compound & space group & case & functional & remark & result \\
\hline
In2GaTe2Se & #156 & Pb-for-In substitution (Pb_In) (next to 6 Te), 12.5% Pb-doped & DFT (PBEsol) & - & average DOS within approximately ±0.4 eV of the Fermi level 0.415 states/eV per atom \\
TaNbMo2Al12 & #47 & - & LAK & - & average DOS within approximately ±0.4 eV of the Fermi level 0.357 states/eV per atom \\
Pt3NiAl4 & R3 & Co substituting for Ni, 1 in 4 & DFT (PBEsol) & doubtful & average DOS within approximately ±0.4 eV of the Fermi level 0.273 states/eV per atom \\
PdNi & #12 & - & r2SCAN meta-GGA & - & average DOS within approximately ±0.4 eV of the Fermi level 1.064 states/eV per atom; spin polarization P close to the Fermi level -72.60 %; max. atomic spin moment m_s 0.953 μB \\
ScTaPt2Ga2 & Pmc21 & neutral Pt vacancy (4-fold site), 24-atom cell & r2SCAN meta-GGA & - & average DOS within approximately ±0.4 eV of the Fermi level 0.524 states/eV per atom \\
Ni2PtPd3Si3 & #38 & - & r2SCAN meta-GGA & - & average DOS within approximately ±0.4 eV of the Fermi level 0.236 states/eV per atom; E_mix (ref. PtPdSi and NiPdSi, both Amm2) 24.80 meV atom⁻¹ \\
Ge3C & #115 & - & DFT (PBEsol) & - & average DOS within approximately ±0.4 eV of the Fermi level 0.142 states/eV per atom; Voigt–Reuss–Hill shear modulus 63.67 GPa; modulus of elasticity (Hill average) 158.6 GPa; enthalpy of mixing ΔH_mix with respect to pure Fd-3m carbon and Fd-3m germanium 529.5 meV atom⁻¹; isotropic Poisson ratio (VRH) 0.246; longitudinal wave velocity of the polycrystalline aggregate 5.790 km s⁻¹ \\
cubic Nb3Sn & - & In-for-Sn substitution (In_Sn), 1 out of 8 & LDA (VWN) & - & average DOS within approximately ±0.4 eV of the Fermi level 1.217 states/eV per atom \\
Ca2Cu6P5 & #69 & Hf-for-Ca substitution (Hf_Ca), 1 out of 4 & rev-vdW-DF2 & - & average DOS within approximately ±0.4 eV of the Fermi level 0.210 states/eV per atom \\
Ti4HgPbC2 & P-6m2 & neutral Ti vacancy (site 2 of 2), 32-atom cell & r2SCAN meta-GGA & - & average DOS within approximately ±0.4 eV of the Fermi level 0.506 states/eV per atom \\
Ta3Ga2 & #127 & - & optB88-vdW & - & average DOS within approximately ±0.4 eV of the Fermi level 0.369 states/eV per atom \\
CaMgHf2P4 & P4/mmm & - & rev-vdW-DF2 & - & average DOS within approximately ±0.4 eV of the Fermi level 0.274 states/eV per atom \\
TiSn2SSe5 & #8 & Sb-for-Sn substitution (Sb_Sn) (next to 1 S and 5 Se), 1 out of 6 & r2SCAN+rVV10 & - & average DOS within approximately ±0.4 eV of the Fermi level 0.213 states/eV per atom \\
Be2Ir4GaAl & #166 & - & TPSS & doubtful: the average over energy may be far from the value at the Fermi level itself, and can even change the other way & average DOS within approximately ±0.4 eV of the Fermi level 0.282 states/eV per atom \\
Pd & - & neutral H in an interstitial position (H_i), periodic cell with 27 atoms & optB88-vdW & doubtful & average DOS within approximately ±0.4 eV of the Fermi level 1.468 states/eV per atom \\
L12 LaTl3 & - & - & optB88-vdW & - & average DOS within approximately ±0.4 eV of the Fermi level 0.438 states/eV per atom \\
AlVC2 & P3m1 & neutral C vacancy (next to 1 Al and 3 V), 32-atom cell & DFT (PBEsol) & - & average DOS within approximately ±0.4 eV of the Fermi level 0.283 states/eV per atom \\
B2 CaTl & - & Hf-for-Ca substitution (Hf_Ca), 12.5% Hf-doped & r2SCAN meta-GGA & doubtful & average DOS within approximately ±0.4 eV of the Fermi level 0.493 states/eV per atom \\
MoN & #194 & O-for-N substitution (O_N), 1 out of 16 & r2SCAN meta-GGA & - & average DOS within approximately ±0.4 eV of the Fermi level 0.423 states/eV per atom \\
Ge3Sn & #12 & As-for-Ge substitution (As_Ge) (next to 2 Ge and 2 Sn), 1 out of 24 & DFT (PBEsol) & - & average DOS within approximately ±0.4 eV of the Fermi level 0.180 states/eV per atom \\
NbWMo2S8 & P3m1 & neutral S vacancy (site 6 of 8), 36-atom cell & DFT-LDA & - & average DOS within approximately ±0.4 eV of the Fermi level 0.259 states/eV per atom \\
Ba2Pd7Hg3O14 & #12 & Sn-for-Pd substitution (Sn_Pd) (site 4 of 4), 1 out of 7 & DFT (PBE) & - & average DOS within approximately ±0.4 eV of the Fermi level 0.216 states/eV per atom \\
YAl2 & #227 & neutral vacancy on the Y sublattice (V_Y), periodic cell with 24 atoms & DFT (PBE) & doubtful & average DOS within approximately ±0.4 eV of the Fermi level 0.462 states/eV per atom \\
TiMoN & #157 & - & DFT-LDA & - & average DOS within approximately ±0.4 eV of the Fermi level 0.508 states/eV per atom \\
antiperovskite La3InC & - & S-for-C substitution (S_C), 25% S-doped & DFT (PBE) & - & average DOS within approximately ±0.4 eV of the Fermi level 0.651 states/eV per atom \\
La3Sc & #221 & - & DFT (PBEsol) & - & average DOS within approximately ±0.4 eV of the Fermi level 1.397 states/eV per atom; ω_max(Γ) of the simulation cell 147.7 cm-1 \\
Rh3Co7 & P3m1 & Fe substituting for Co (site 2 of 7), 14.3% Fe & r2SCAN meta-GGA & - & average DOS within approximately ±0.4 eV of the Fermi level 0.961 states/eV per atom; spin polarization P close to the Fermi level -42.61 %; total spin moment m_s of the cell 15.81 μB; max. atomic spin moment m_s 2.922 μB \\
Ge5Si2C & #156 & neutral vacancy on the Si sublattice (V_Si) (next to 4 Ge), (0001) biaxial strain ε = -0.5% (indexed on the ordered crystal's axes), 32 atoms per cell & DFT-LDA & - & average DOS within approximately ±0.4 eV of the Fermi level 0.210 states/eV per atom \\
HfTiTe4 & P-3m1 & Bi substituting for Hf, 1 in 4 & r2SCAN+rVV10 & - & average DOS within approximately ±0.4 eV of the Fermi level 0.415 states/eV per atom \\
Ni4AgCuSn2 & R-3m & Mn substituting for Ni (next to 3 Ag, 1 Cu, 6 Ni and 4 Sn), 25% Mn & WC & - & average DOS within approximately ±0.4 eV of the Fermi level 0.642 states/eV per atom; spin polarization P close to the Fermi level -21.78 %; total spin moment m_s of the cell 3.738 μB; max. atomic spin moment m_s 3.457 μB \\
WMoSi4 & Fddd & - & r2SCAN meta-GGA & - & average DOS within approximately ±0.4 eV of the Fermi level 0.098 states/eV per atom \\
HfTa4C5 & #166 & - & r2SCAN+D3(BJ) & - & average DOS within approximately ±0.4 eV of the Fermi level 0.272 states/eV per atom \\